compound & case & theory & remark & result \\
\hline
O$_{2}$_ads → 2 O_ads on Ir(211) (CH$_{2}$CHCH$_{2}$ precoverage = 1.8 nm⁻²) & lateral cell area: 1.09 nm² & RPBE//rev-vdW-DF2 & not checked against measurements & reaction energy relative to isolated adsorbed species, without coadsorbate interactions -2.38 eV \\
Si$_{3}$H$_{8}$* → SiH$_{3}$SiH$_{2}$SiH$_{2}$* + H* on the Si-terminated NbSi$_{2}$(10$\bar{1}$2) surface with 7.8 CH$_{3}$O/nm² preadsorbed & lateral cell area: 1.53 nm² & rev-vdW-DF2 & not checked against measurements; the surface itself rearranges; an adsorbed state may be short-lived; it may split as it lands; the layer rearranges into a higher form than its reference, and a lower one may exist & reaction energy relative to isolated adsorbed species, without coadsorbate interactions 0.26 eV \\
hydroxylated α-Al2O3(0001), with 15.3 bridging OH per nm² & reaction O-H* + O-SiCl3* → (O)2SiCl2* + HCl (later ligand exchange; following O-H* + SiCl4 → O-SiCl3* + HCl; the grafted Si is bonded to one O of the surface), 1.37 nm² cell & RPBE//r2SCAN+rVV10 & not checked against measurements & reaction energy to the separated products at the best site found 0.24 eV \\
fluorinated ($\bar{1}$11)-oriented slab of monoclinic HfO$_{2}$ with 18.3 × 10¹⁴ fluorine atoms per cm² & ligand transfer F* + SiHCl(CH3)2 → H* + SiFCl(CH3)2, which hands H to a top Hf atom (originally bonded to 5 F and 3 O), A = 1.31 nm² per surface cell & r2SCAN+rVV10 & not checked against measurements; the product has a lower form; the starting site has a lower form; the surface is metastable, as it has a lower form & reaction energy from the separated reactants to the separated products 0.79 eV; desorption energy of the volatile product 0.55 eV \\
otherwise clean Si(001)-2×1 & reaction I* + H* → HI(g) (recombinative desorption) at facing atoms of two dimer rows (Si-I and Si-H), 2.36 nm² cell & r2SCAN+rVV10 & not checked against measurements; a state with two lone dangling bonds may have a lower, spin-polarized form & reaction energy to the separated products 2.86 eV \\
hydroxylated α-cristobalite SiO$_{2}$(101) with 4.9 single silanols per nm² & reaction O-Zr(NMe2)3* + O → O-Zr(NMe2)2(NMeCH2)* + OH (hydrogen abstraction by a radical; following O-H* + Zr(NMe2)4 → O-Zr(NMe2)3* + HNMe2; the grafted Zr is bonded to one O and one OH of the surface), lateral cell area of 1.63 nm² & RPBE//r2SCAN+rVV10 & not checked against measurements; the starting surface has a lower form & energy of reaction from isolated reactants to isolated products, at the best site identified -0.73 eV \\
clean GaN(10$\bar{1}$0) surface & etch step CF3I(g) → CF3 (on 1 Ga) + I (on 1 Ga), where the CF3 is held only through its F, with no bond from its C to the surface (CF3I breaking its C-I bond), 0.99 nm² slab model & RPBE//r2SCAN+rVV10 & not checked against measurements; a far lower form of the product probably exists & product energy relative to the separated reactants 1.16 eV \\
clean Co(0001) & reaction TiCl3* → TiCl2* + Cl* (further dissociation; following TiCl4 → TiCl3* + Cl*; the grafted Ti is bonded to seven Co of the surface), lateral cell area of 0.84 nm² & RPBE//r2SCAN+rVV10 & not checked against measurements & E$_{rxn}$ 0.43 eV; reaction energy to the product at the most stable site found 0.31 eV \\
β-Si3N4(0001) with 6.0 NH2 and 6.0 NH per nm² & etch step (*N)2SiF2 + PF3(g) → (*N)SiF3 + *N(PF2) (PF3 breaking the Si-N back bond; once the site has reacted with 1 HF; the site also has a dative bond to *NH2), 1.50 nm² cell & rev-vdW-DF2//r2SCAN+rVV10 & not checked against measurements; other bonds change too & product energy relative to the separated reactants 0.97 eV; energy of reaction from isolated reactants to product at the most favorable site sampled 0.40 eV \\
the reaction H2* → 2 H* on Al-terminated RuAl(100) precovered with 5.6 I per nm² & 1.07 nm² cell & rev-vdW-DF2 & not checked against measurements; a stray imaginary mode, so a lower structure may lie near & reaction energy relative to isolated adsorbed species, without coadsorbate interactions -0.34 eV \\
reaction Hf(CH3)(NH3)Cp2* → Hf(CH3)Cp2* + NH3* on Hf/N-terminated HfN(100) & - & rev-vdW-DF2 & this method puts whole depositions too far uphill & reaction energy relative to isolated adsorbed species, without coadsorbate interactions -1.29 eV \\
rutile TiO$_{2}$(110) slab chlorinated to 2.6 terminal Cl and 2.6 bridging Cl per square nanometer & etch step *TiCl + *O + HF(g) + H2O(g) → *TiCl-F + *O-H + H2O(g) (HF splitting its H-F bond over TiCl and O, with H2O as the proton's relay), A = 1.15 nm² per surface cell & ωB97M-V//r2SCAN+rVV10 & not checked against measurements; includes the strain of a crowded layer; other bonds change too; sensitive to the slab's thickness & reaction energy from the separated reactants to the separated products -1.27 eV \\
the reaction BHCl* → BCl* + H* on Rh(100) & - & optB88-vdW//rev-vdW-DF2 & not checked against measurements & reaction energy relative to isolated adsorbed species, without coadsorbate interactions -0.84 eV \\
decomposition of surface-bound CH$_{2}$OH to surface-bound CH$_{2}$ and OH on aluminum-terminated NiAl(100) & - & rev-vdW-DF2 & not checked against measurements & reaction energy relative to isolated adsorbed species, without coadsorbate interactions -1.85 eV \\
ZnI* → Zn* + I* on Cu(111) & - & r2SCAN+rVV10//rev-vdW-DF2 & this method puts whole depositions too far uphill; an adsorbate has partly split & reaction energy relative to isolated adsorbed species, without coadsorbate interactions -0.13 eV \\
elementary step CH$_{3}$CH$_{2}$CH$_{2}$* → CH$_{3}$CH$_{2}$CH* + H* on the Al/Cu-terminated θ-CuAl$_{2}$(101) surface & - & r2SCAN+rVV10//rev-vdW-DF2 & not checked against measurements & reaction energy relative to isolated adsorbed species, without coadsorbate interactions 0.46 eV \\
cleavage of hydrogen from surface-bound PH$_{3}$, with PH$_{2}$ and H both staying adsorbed, on Ni$_{2}$Al$_{3}$(10$\bar{1}$1) terminated by aluminum & - & r2SCAN+rVV10//rev-vdW-DF2 & not checked against measurements & reaction energy relative to isolated adsorbed species, without coadsorbate interactions -1.26 eV \\
reaction Al(C2H5)(Cp)* → Al(C2H5)* + (Cp)* on Al/Cu-terminated η2-CuAl(001) (axes b < c < a) & - & RPBE//rev-vdW-DF2 & this method puts whole depositions too far uphill & reaction energy relative to isolated adsorbed species, without coadsorbate interactions -0.63 eV \\
Si$_{28}$B$_{24}$N$_{54}$C$_{8}$H$_{10}$ model of amorphous SiBCN with 8 at.% hydrogen & reaction B-N + HBr → B-Br + H-N of one molecule with one B-N bond, lowest located in a site search for this bond type & PBE0-D3(BJ) on r2SCAN+rVV10 geometries & the same calculation in r2SCAN+rVV10 missed its lab check on reaction energies; the glass is a bond-switching model; this glass's gap and easiest reactions may be those of defects; the attacked bond doesn't fully break & E(product) − E(empty glass) − E(free molecule) -2.14 eV \\
dissociation of adsorbed CH$_{3}$C into adsorbed CH$_{3}$ and adsorbed carbon on the Si-terminated HfSi(210) surface (axis setting b < c < a) & - & optB88-vdW//rev-vdW-DF2 & not checked against measurements; the surface itself rearranges & reaction energy relative to isolated adsorbed species, without coadsorbate interactions 0.91 eV \\
decomposition of SiH$_{2}$I$_{2}$* to SiH$_{2}$I* + I* on Ni/Si-terminated NiSi(111) preloaded with 5.2 I/nm² & lateral cell area: 1.16 nm² & RPBE//rev-vdW-DF2 & not checked against measurements; it may split as it lands; the layer rearranges into a higher form than its reference, and a lower one may exist; an adsorbed state may be short-lived & reaction energy relative to isolated adsorbed species, without coadsorbate interactions 1.48 eV \\
the reaction HCOOH* → COOH* + H* on Ru(0001) precovered with 1.3 dmpd per nm² & 1.59 nm² cell, dmpd: 2,4-dimethylpentadienyl & optB88-vdW//rev-vdW-DF2 & not checked against measurements & reaction energy relative to isolated adsorbed species, without coadsorbate interactions -0.59 eV \\
decomposition step of surface-bound cyclic CCCH$_{2}$CHCCHCH$_{2}$CH to cyclic CCCHCH$_{2}$CHCCHCH plus adsorbed H on Pt(111) & - & optB88-vdW//rev-vdW-DF2 & not checked against measurements & reaction energy relative to isolated adsorbed species, without coadsorbate interactions 0.21 eV \\
tetragonal SrTiO$_{3}$(001) (clean, SrO-terminated) & etch step COF2(g) → COF (on 1 O and 2 Sr) + F (on 3 Sr and 1 Ti), with the surface's Ti-O, Sr-O and Sr-O parted (COF2 breaking its C-F bond), A = 1.21 nm² per surface cell & rev-vdW-DF2//r2SCAN+rVV10 & not checked against measurements & reaction energy relative to the separated reactants -3.79 eV \\
Mo(NH$_{3}$)P(PF$_{3}$)$_{2}$* → Mo(NH$_{3}$)(PF$_{3}$)$_{2}$* + P* on the Mo/N-terminated β-Mo$_{2}$N(001) surface & - & r2SCAN+rVV10//rev-vdW-DF2 & this method puts whole depositions too far uphill & reaction energy relative to isolated adsorbed species, without coadsorbate interactions 0.10 eV \\
reaction AlH(CH3)2* → AlH(CH3)* + CH3* on Al-terminated γ-TiAl(110) precovered with 17.5 F per nm² & lateral cell area: 1.37 nm² & rev-vdW-DF2 & this method puts whole depositions too far uphill; the surface itself rearranges; an adsorbed state may be short-lived; it may split as it lands; the layer rearranges into a lower form than its reference; the layer has a lower arrangement that the search missed; the search may have missed a lower arrangement of the layer; may include a further rebuilding of the surface & reaction energy relative to isolated adsorbed species, without coadsorbate interactions -0.56 eV \\
surface step HI* + O* → OH* + I* on an Mo(110) slab carrying 10.7 preadsorbed O atoms per nm² & lateral cell area: 1.12 nm² & rev-vdW-DF2 & not checked against measurements; the layer has a lower arrangement that the search missed & reaction energy relative to isolated adsorbed species, without coadsorbate interactions -1.24 eV \\
reaction Ti(CH3CH(CH3)O)* + H* → Ti* + CH3CH(CH3)OH* on Si/Ti-terminated C54-TiSi2(131) (axes a < b < c) & - & r2SCAN+rVV10//rev-vdW-DF2 & this method puts whole depositions too far uphill & reaction energy relative to isolated adsorbed species, without coadsorbate interactions 1.33 eV \\
Si loss from SiCH₃* to give CH₃* and Si* on Si/Ti-terminated Ti₅Si₃(0001) & - & r2SCAN+rVV10//rev-vdW-DF2 & not checked against measurements; run without spin, with rev-vdW-DF2's change with spin added; the program warned about an electronic state & reaction energy relative to isolated adsorbed species, without coadsorbate interactions -0.60 eV \\
clean GaP(110) & etch step (*F)(*PH)GaF2 → the surface without it + GaF3(g) (GaF3 leaving; once the site has reacted with 3 HF), A = 1.25 nm² per surface cell & ωB97M-V//r2SCAN+rVV10 & not checked against measurements; it's only for a move to another site & E$_{rxn}$ to the adsorbed product state 0.05 eV \\
elementary step *SiF$_{3}$ → *SiF$_{2}$ + *F on tetragonal-phase MoSi$_{2}$(110) with mixed Mo/Si termination & - & rev-vdW-DF2 & not checked against measurements & reaction energy relative to isolated adsorbed species, without coadsorbate interactions 0.62 eV \\
reaction Ni(tmeda)Cl2* + Al(CH3)3* → Ni(tmeda)Cl* + Al(CH3)3Cl* on Ni(111) & tmeda: tetramethylethylenediamine & RPBE//rev-vdW-DF2 & this method puts whole depositions too far uphill; a bond is so stretched that an adsorbate may be little more than its pieces & reaction energy relative to isolated adsorbed species, without coadsorbate interactions -0.78 eV \\